Calculated properties

According to DD-PBE0 on HSE06 geometries, a substitutional N impurity at the O site adjacent to a substitutional F impurity at the O site (NO–FO) in bixbyite Y2O3 (defect charge +1, electron spin 1/2, point symmetry ~C1) has a total net spin on fluorine atoms of 0.00 electrons, a total net spin on nitrogen atoms of 0.87 electrons, a total net spin on oxygen atoms of 0.10 electrons and a total net spin on yttrium atoms of 0.03 electrons.
According to r²SCAN ΔSCF on r²SCAN+rVV10 geometries, a C atom (in a molecule with no bond to the surface; bonded to 2 H and 2 C; one of 2 alike) of intact adsorbed BuPO3H2 on hydroxylated α-Al2O3(0001), with 15.3 bridging OH per nm² (coverage 0.73 per nm²) (remark: not checked against measurements) has a core-level C 1s binding-energy shift (relative to C bonded to 2 H and 2 C in gaseous BuPO3H2, a mean over 2 such atoms) of -0.96 eV, an initial-state part of the C 1s shift (relative to C bonded to 2 H and 2 C in gaseous BuPO3H2, a mean over 2 such atoms) of -0.49 eV and a final-state (screening) part of the C 1s shift (relative to C bonded to 2 H and 2 C in gaseous BuPO3H2, a mean over 2 such atoms) of -0.47 eV.
According to r²SCAN+rVV10, the reaction Al-O-H* + TiCl4 → Al-O-TiCl3* + HCl (next cycle's ligand exchange; following O-H* + AlMe3 → O-AlMe2* + CH4 and then O-AlMe2* + H2O → O-AlMe(OH)* + CH4 and then O-AlMe(OH)* + H2O → O-Al(OH)2* + CH4; the grafted Al is bonded to one O and one OH of the surface) on α-cristobalite SiO2(101) at a hydroxyl coverage of 4.9 nm⁻² (one OH per silanol Si) (A_cell = 1.63 nm²) (remark: the starting surface has a lower form) has a saddle-point distance R(H···Cl) of the bond formed in the reaction of 1.57 Å, a saddle-point distance R(Ti···O) of the bond formed in the reaction of 1.85 Å, a TS bond length of the scissile O-H bond of 1.19 Å, a TS bond length of the scissile Ti-Cl bond of 3.06 Å and a lower bound on the imaginary barrier frequency ω‡ of 417 cm^-1.
According to PBEsol on HSE06 geometries, Be on Al's site next to Y on Al's site in wurtzite AlN (P63mc) (charge 0, spin 1/2, about C1 symmetry, nucleus: Be with 4 N at 1.79 to 1.83 Å, part of the defect, 1.83 Å from the atom with the most spin) has an A_iso(⁹Be) of 3.13 MHz, a ⁹Be anisotropic hyperfine parameter b (A∥ = a + 2b) of -0.52 MHz, a ⁹Be nuclear quadrupolar coupling constant CQ of 0.49 MHz and a local spin population from Voronoi analysis of 0.002 electrons.
At the HSE06 level, a substitutional Si impurity at the Hf site adjacent to a substitutional Ga impurity at the Hf site (SiHf–GaHf) in ZrHfO4 (Pc) (polar orthorhombic phase, Hf and Zr in alternate (001) planes, charge 0, spin 1/2, about C1 symmetry, nucleus: Hf with 7 O at 2.10 to 2.27 Å, 3.61 Å from the atom with the most spin) (remark: a lower, rearranged state exists) shows a local spin population from Voronoi analysis of 0.000 electrons.
According to r2SCAN, NaCl (Fm-3m) (tensile axis ∥ [100], all other σij = 0) has an initial modulus of elasticity of 56 GPa.
At the PBEsol on HSE06 geometries level, Se on Si's site next to interstitial O in diamond cubic Si (Fd-3m) (charge +1, spin 1/2, about Cs symmetry, nucleus: Si with 4 Si at 2.35 to 2.36 Å, 3.7 Å from the atom with the most spin, mean of 2 alike) (remark: probably depends on the cell's size; the isotropic part lacks core polarization) shows a ²⁹Si isotropic hyperfine coupling constant of -16.5 MHz and an anisotropic part b of the silicon-29 hyperfine interaction (where A∥ = a + 2b) of -0.76 MHz.
According to r²SCAN+rVV10//rev-vdW-DF2, CH3* on Al/Ni-terminated NiAl(110) precovered with 3.2 Al(CH3)/nm² (slab cell with a surface area of 0.94 nm²) (remark: the same calculation in rev-vdW-DF2 missed its lab check on clean surfaces) has an adsorption energy ΔE_ads (exothermic negative) of -1.62 eV and a change in E_ads with respect to the pristine surface (positive = less strongly bound) of 0.07 eV.
According to optB86b-vdW on r²SCAN geometries, a substitutional Os impurity at the N site (OsN) in TaN (P-62m) (remark: not checked against measurements; may not be converged with the cell's size) has an E_sol(Os) vs. bulk Os and N2 of 8.74 eV.
At the optB88-vdW on rev-vdW-DF2 geometries level, an ordered monolayer of the phosphonic acid C6H6F9O3P (R-PO(OH)2 → RPO3H* + H*, R = 1H,1H,2H,2H-perfluorohexyl, H* on a surface anion) on bare rutile SnO2(110) (3.11 molecules per nm², 2 per cell) (remark: not checked against measurements; sensitive to the slab's thickness; a proton has passed between the heads, so the equation gives their average form) shows a ΔE_rxn per molecule (vs uncoated surface + gas, negative if favourable) of -4.01 eV.
At the HSE06 level, La on Hf's site next to Y on Hf's site in HfO2 (Pca21) (in its lowest form at each charge) (remark: not checked against measurements) shows a lowest principal elastic dipole moment at charge 0 (positive sign: defect expands the lattice) of 22.2 eV, a second-largest principal component of the elastic dipole tensor for charge state 0 (positive if the defect expands the lattice) of 27.0 eV and a largest principal value of the elastic dipole tensor in charge state 0 (positive for lattice expansion) of 35.6 eV.
At the harmonic transition-state theory on RPBE//rev-vdW-DF2 level, the reaction CH3OH* → CH2OH* + H* on Ir(111) precovered with 7.8 Cl per nm² (1.03 nm² cell) (remark: the layer rearranges into a higher form than its reference, and a lower one may exist; the barrier may be too high, as the path starts above the reactants' lowest state; the search may have missed a lower arrangement of the layer; the reactant is unbound in this method, so this means little) shows a log₁₀ of the forward rate constant kf (s⁻¹) at 200 °C of 2.8, a log₁₀ of the forward rate constant kf (s⁻¹) at 300 °C of 4.7 and a log₁₀ of the forward rate constant kf (s⁻¹) at 400 °C of 6.0.